crystal, symmetry, system, method, remark, result, experiment
Ga₂Al₂AsSb₃, R3m, -0.75% uniaxial strain along [0001], r²SCAN, -, conduction-band effective mass 0.15 m_0, -
Ga₃B₃N₅As, Cm, +1.6% uniaxial strain along [100], GGA-PBE, -, V/N 11.7 Å³/atom, -
Na2In2GeS6, Cc, "+1.6% uniaxial strain along [001], other dimensions held", PET-MAD-S 1.6 (machine-learned potential), -, energy relative to the unstrained structure 0.956 meV per atom; uniaxial tensile stress (negative in compression) 0.749 GPa, -
S, P3121, -, GGA-PBE, doubtful: it relaxed to a cell whose proportions differ from the given one's by over 8%, orientationally averaged effective hole mass (harmonic average) 2.142 m_0; shear modulus (VRH average) 3.90 GPa; Young's modulus (Voigt–Reuss–Hill average) 9.79 GPa; elastic stiffness c11 2.34 GPa; elastic stiffness c12 0.89 GPa, "S (Fddd): Young's modulus = 19.4 GPa; S (orthorhombic, Fddd): shear modulus = 5.3 GPa (single crystal, 298 K, isotropic aggregate value)"
rutile germanium(IV) oxide, P4₂/mnm, -, HSE, -, theoretical E_g (direct) 3.545 eV, band gap = 4.68 eV (rutile)
Nb₂Si₂Ge₃C, Fmm2, -, GGA-PBE, -, V/N 17.8 Å³/atom, -
carbon, -, "nanosheet, +1.6% biaxial strain in its plane", SCC-DFTB+LJ (tight binding), -, "energy relative to the unstrained structure 22.35 meV per atom; average in-plane stress σ_2D (+ tensile, − compressive) 8.101 N/m", -
CoFe, Pm3̄m, -, LAK, -, "near-Fermi-level density of states (DOS, window half-width ≈ 0.2 eV) 0.270 states/eV per atom; spin polarisation in the vicinity of the Fermi level -2.55 %; maximum local spin moment 3.143 μB", "ordered moment = 3.05 μB (ordered CsCl type, for Fe, approximate)"